Calculated properties

low-density non-crystalline InGaZnO₄ (mass density 4.75 g/cm³), O atom (bonded to 1 In and 2 Ga; 3.41 Å from the defect) at an O vacancy (charge +2; the missing O was bonded to 1 In, 1 Ga and 2 Zn; nearest metals Zn at 2.0 Å, Ga at 2.1 Å, Zn at 2.1 Å, In at 2.9 Å and Zn at 3.1 Å) by DFT (r2SCAN) (remark: such values missed their lab check; a learned potential made the glass) => quadrupole coupling C_Q of ¹⁷O 6.21 MHz, field-gradient asymmetry η 0.18
bare (110) face of tungsten, reaction Mo(PhEt)2 → C16H19Mo* + H* (by C-H scission; Mo(PhEt)2 = bis(ethylbenzene)molybdenum) at a full inhibitor layer of (dimethylamino)trimethylsilane (bound by SiMe3(NMe2) → SiC5H14N* + ½ H2; 2.0 per nm²), less one molecule per cell,, 1.48 nm² surface unit cell, gas-phase pressure of 10 Pa by transition-state theory on optB88-vdW//r2SCAN+rVV10 (remark: not checked against measurements; a structure isn't fully relaxed; with estimated vibrations) => log10 of the net rate per site in s⁻¹, ignoring competing reactions (150 °C) 4.2, log10 of the net rate per site in s⁻¹, ignoring competing reactions (250 °C) 4.1, log10 of the net rate per site in s⁻¹, ignoring competing reactions (350 °C) 4.1